Computed values

[DFT-r2SCAN] InGaZnO4 with an amorphous structure, Ga atom (bonded to 4 O; 3.91 Å from the defect) at an O vacancy holding one H (charge -1; as H on metal; the missing O was bonded to 3 In and 1 Ga; nearest metals Ga at 1.5 Å, Zn at 1.9 Å, Ga at 2.2 Å, Zn at 3.2 Å and Ga at 3.3 Å) (remark: not checked against measurements; a learned potential made the glass; metals trap two of the electrons, and in HSE06 such forms are almost never as stable as charge +1; without the cell's charged background, about 0.2 eV higher per unit of positive charge; with the core hole its sign may differ): initial-state Ga 1s binding energy relative to the average for gallium in the defect-free film = -0.40 eV, initial-state gallium 1s core-electron binding energy minus that of the same atom without the defect = -0.31 eV